the homogeneous gas-phase protolytic reaction between In(CH3)3 and HBr producing In(CH3)2Br and CH4 was studied in ωB97M-V//ωB97X-D3(BJ), where its enthalpy of reaction at 298 K equals -178.2 kJ mol⁻¹, its reaction Gibbs energy ΔrG at 100 °C and 1 bar equals -171.6 kJ mol⁻¹, its reaction Gibbs energy ΔrG at 200 °C and 1 bar equals -169.8 kJ mol⁻¹, its reaction Gibbs energy ΔrG at 300 °C and 1 bar equals -167.8 kJ mol⁻¹ and its reaction Gibbs energy ΔrG at 400 °C and 1 bar equals -165.7 kJ mol⁻¹.
Within ωB97M-V//ωB97X-D3(BJ), the gas-phase abstraction Cu(Me-amd) + CH3 → Cu(CH3NC(CH2)NCH3) + CH4 (Me-amd: N,N'-dimethylacetamidinate) (remark: this method missed its lab check on transition metals' reaction enthalpies) is found to have an enthalpy of reaction at 298 K of -34.1 kJ mol⁻¹, a reaction Gibbs energy ΔrG at 100 °C and 1 bar of -28.9 kJ mol⁻¹, a reaction Gibbs energy ΔrG at 200 °C and 1 bar of -27.7 kJ mol⁻¹, a reaction Gibbs energy ΔrG at 300 °C and 1 bar of -26.4 kJ mol⁻¹ and a reaction Gibbs energy ΔrG at 400 °C and 1 bar of -25.1 kJ mol⁻¹.
the homogeneous gas-phase protolytic reaction between Si(CH3)4 and HI producing SiI(CH3)3 and CH4 was studied in PBE0-D3(BJ)//ωB97X-D3(BJ), where its enthalpy of reaction at 298 K equals -101.4 kJ mol⁻¹.
the gas-phase protolysis Ti(N(CH3)2)2Cl2 + CH3OH → Ti(N(CH3)2)(CH3O)Cl2 + HN(CH3)2 was studied in PBE0-D3(BJ)//ωB97X-D3(BJ) (remark: the same calculation in ωB97M-V missed its lab check on transition metals' reaction enthalpies), where its enthalpy of reaction at 298 K equals -53.5 kJ mol⁻¹.
Within r2SCAN-D4//ωB97X-D3(BJ), the gas-phase protolysis Ru(CH3O)F4 + CH3OH → Ru(CH3O)2F3 + HF (remark: the same calculation in ωB97M-V missed its lab check on transition metals' reaction enthalpies; a ground state's spin is unsure) is found to have an enthalpy of reaction at 298 K of -3.0 kJ mol⁻¹.
the homogeneous gas-phase protolytic reaction between SiF3OCH3 and CH3OH producing SiF2(OCH3)2 and HF was studied in PW6B95-D3(BJ)//ωB97X-D3(BJ), where its enthalpy of reaction at 298 K equals 31.2 kJ mol⁻¹.
the gas-phase abstraction Cu(hfac)(vtms) + H → Cu(Si(CH2)(CH3)2(CHCH2))(hfac) + H2 (hfac: hexafluoroacetylacetonate, vtms: vinyltrimethylsilane, SiC5H12) was studied in PBE0-D3(BJ)//ωB97X-D3(BJ) (remark: the same calculation in ωB97M-V missed its lab check on transition metals' reaction enthalpies), where its enthalpy of reaction at 298 K equals -2.5 kJ mol⁻¹.
Within r2SCAN-D4//ωB97X-D3(BJ), the gas-phase ligand exchange Ta(CH3)2Br3 + Al(CH3)3 → Ta(CH3)3Br2 + Al(CH3)2Br (remark: not checked against measurements) is found to have an enthalpy of reaction at 298 K of -19.0 kJ mol⁻¹.
the gas-phase protolysis RhF6 + (CH3)3CNH2 → Rh((CH3)3CNH)F5 + HF was studied in ωB97M-V//ωB97X-D3(BJ) (remark: this method missed its lab check on transition metals' reaction enthalpies; a species has a lower, rearranged form; a species is a high-lying quartet, not what would really form), where its enthalpy of reaction at 298 K equals -232.5 kJ mol⁻¹, its reaction Gibbs energy ΔrG at 100 °C and 1 bar equals -231.3 kJ mol⁻¹, its reaction Gibbs energy ΔrG at 200 °C and 1 bar equals -230.5 kJ mol⁻¹, its reaction Gibbs energy ΔrG at 300 °C and 1 bar equals -229.8 kJ mol⁻¹ and its reaction Gibbs energy ΔrG at 400 °C and 1 bar equals -229.2 kJ mol⁻¹.
Within r2SCAN-D4//ωB97X-D3(BJ), the addition MoOCl4(g) + H2S(g) → Mo(OH)(SH)Cl4(g) (remark: not checked against measurements) is found to have an enthalpy of reaction at 298 K of 64.5 kJ mol⁻¹.
Within PW6B95-D3(BJ)//ωB97X-D3(BJ) (ωB97X-V for some structures), the gas-phase oxidative addition Ru(cymene) + PH3 → RuH(cymene)(PH2) (cymene: p-cymene) (remark: the same calculation in ωB97M-V missed its lab check on transition metals' reaction enthalpies) is found to have an enthalpy of reaction at 298 K of -219.8 kJ mol⁻¹.
the gas-phase protolysis SnCl4 + HBr → SnBrCl3 + HCl was studied in PW6B95-D3(BJ)//ωB97X-D3(BJ), where its enthalpy of reaction at 298 K equals -15.2 kJ mol⁻¹.
Within PW6B95-D3(BJ)//ωB97X-D3(BJ), the gas-phase protolysis Ni(CH2CHCH2)Cp + HBr → Ni(CH2CHCH2)Br + CpH (remark: the same calculation in ωB97M-V missed its lab check on transition metals' reaction enthalpies) is found to have an enthalpy of reaction at 298 K of 32.2 kJ mol⁻¹.
the gas-phase oxidative addition Rh(hfac)(CO) + H2O → RhH(hfac)(OH)(CO) (hfac: hexafluoroacetylacetonate) was studied in PW6B95-D3(BJ)//ωB97X-D3(BJ) (remark: the same calculation in ωB97M-V missed its lab check on transition metals' reaction enthalpies; a species has a lower, rearranged form), where its enthalpy of reaction at 298 K equals -15.2 kJ mol⁻¹.
Within ωB97M-V//ωB97X-D3(BJ), the gas-phase abstraction Rh(acac)(cod) + CH3 → Rh(CH3C(O)CHC(CH2)O)(cod) + CH4 (acac: acetylacetonate, cod: 1,5-cyclooctadiene) (remark: this method missed its lab check on transition metals' reaction enthalpies) is found to have an enthalpy of reaction at 298 K of -43.1 kJ mol⁻¹, a reaction Gibbs energy ΔrG at 100 °C and 1 bar of -40.8 kJ mol⁻¹, a reaction Gibbs energy ΔrG at 200 °C and 1 bar of -40.3 kJ mol⁻¹, a reaction Gibbs energy ΔrG at 300 °C and 1 bar of -39.8 kJ mol⁻¹ and a reaction Gibbs energy ΔrG at 400 °C and 1 bar of -39.3 kJ mol⁻¹.
the homogeneous gas-phase protolytic reaction between WCl2F3 and HF producing WClF4 and HCl was studied in ωB97M-V//ωB97X-D3(BJ) (remark: this method missed its lab check on transition metals' reaction enthalpies; strong spin-orbit coupling is left out), where its enthalpy of reaction at 298 K equals -11.6 kJ mol⁻¹, its reaction Gibbs energy ΔrG at 100 °C and 1 bar equals -11.2 kJ mol⁻¹, its reaction Gibbs energy ΔrG at 200 °C and 1 bar equals -11.1 kJ mol⁻¹, its reaction Gibbs energy ΔrG at 300 °C and 1 bar equals -11.0 kJ mol⁻¹ and its reaction Gibbs energy ΔrG at 400 °C and 1 bar equals -10.9 kJ mol⁻¹.
Within r2SCAN-D4//ωB97X-D3(BJ), the ligand redistribution between AlH(C2H5)2 and AlH3 in the gas phase, giving 2 AlH2(C2H5) (remark: not checked against measurements) is found to have an enthalpy of reaction at 298 K of -0.3 kJ mol⁻¹.
the gas-phase oxidative addition Rh(C2H4)(acac) + HF → RhH(C2H4)(acac)F (acac: acetylacetonate) was studied in ωB97M-V//ωB97X-D3(BJ) (remark: this method missed its lab check on transition metals' reaction enthalpies; a species has a lower, rearranged form), where its enthalpy of reaction at 298 K equals -49.6 kJ mol⁻¹, its reaction Gibbs energy ΔrG at 100 °C and 1 bar equals 3.5 kJ mol⁻¹, its reaction Gibbs energy ΔrG at 200 °C and 1 bar equals 17.9 kJ mol⁻¹, its reaction Gibbs energy ΔrG at 300 °C and 1 bar equals 32.2 kJ mol⁻¹ and its reaction Gibbs energy ΔrG at 400 °C and 1 bar equals 46.4 kJ mol⁻¹.
Within ωB97M-V//ωB97X-D3(BJ), the gas-phase protolysis Hf(OH)F3 + H2O → Hf(OH)2F2 + HF (remark: this method missed its lab check on transition metals' reaction enthalpies) is found to have an enthalpy of reaction at 298 K of 44.7 kJ mol⁻¹, a reaction Gibbs energy ΔrG at 100 °C and 1 bar of 43.4 kJ mol⁻¹, a reaction Gibbs energy ΔrG at 200 °C and 1 bar of 42.7 kJ mol⁻¹, a reaction Gibbs energy ΔrG at 300 °C and 1 bar of 41.8 kJ mol⁻¹ and a reaction Gibbs energy ΔrG at 400 °C and 1 bar of 40.8 kJ mol⁻¹.
Within CCSD(T)//ωB97X-D3(BJ), the exchange reaction InCl3(g) + SiH2I2(g) → InCl2I(g) + SiH2ClI(g) (remark: not checked against measurements) is found to have an enthalpy of reaction at 298 K of -44.5 kJ mol⁻¹.
Within PBE0-D3(BJ)//ωB97X-D3(BJ), the gas-phase abstraction NbH3Cp2 + NH2 → NbH2Cp2 + NH3 (remark: the same calculation in ωB97M-V missed its lab check on transition metals' reaction enthalpies) is found to have an enthalpy of reaction at 298 K of -188.1 kJ mol⁻¹.
the gas-phase reaction Cu(iPrNC(CH3)NiPr) + Al(C2H5)3 ⟶ Cu(C2H5) + Al(iPrNC(CH3)NiPr)(C2H5)2 (iPr-amd: N,N'-diisopropylacetamidinate) was studied in PW6B95-D3(BJ)//ωB97X-D3(BJ) (remark: not checked against measurements), where its enthalpy of reaction at 298 K equals -138.0 kJ mol⁻¹.
the protonolysis channel of the gas-phase GaF3 + CH3C(O)OH reaction leading to Ga(CH3C(O)O)F2 + HF was studied in CCSD(T)//ωB97X-D3(BJ), where its enthalpy of reaction at 298 K equals -67.5 kJ mol⁻¹.
Within ωB97M-V//ωB97X-D3(BJ), the gas-phase protolysis WO(OH)2Cl2 + H2O → WO(OH)3Cl + HCl (remark: this method missed its lab check on transition metals' reaction enthalpies) is found to have an enthalpy of reaction at 298 K of 7.7 kJ mol⁻¹, a reaction Gibbs energy ΔrG at 100 °C and 1 bar of 8.5 kJ mol⁻¹, a reaction Gibbs energy ΔrG at 200 °C and 1 bar of 8.5 kJ mol⁻¹, a reaction Gibbs energy ΔrG at 300 °C and 1 bar of 8.5 kJ mol⁻¹ and a reaction Gibbs energy ΔrG at 400 °C and 1 bar of 8.3 kJ mol⁻¹.